According to DFT (PBEsol), the band of the Si-H stretch of SiH bonded to three Si (one mode per cell) at the reacting site before the step Br* + H* → HBr(g) (at the two atoms of one dimer (Si-Br and Si-H)) on otherwise clean Si(001)-2×1 (2.4 nm² cell) has an average length of the bonds undergoing the stretching vibration of 1.504 angstrom.
At the LAK ΔSCF on r²SCAN geometries level, the O atom (of those within 4 Å) whose 1s level changes most at an O vacancy holding one H (charge -1; with two electrons trapped on metals) in amorphous 2:3:1 indium-gallium-zinc oxide (remark: not checked against measurements; a learned potential made the glass; some sites may ionize in a larger cell; some sites aren't minima in HSE06; some sites include a lasting rearrangement of the glass; most sites are probably less stable than at charge +1) shows a 1σ spread of the O 1s core-level binding-energy shift over 30 sites of 0.53 eV.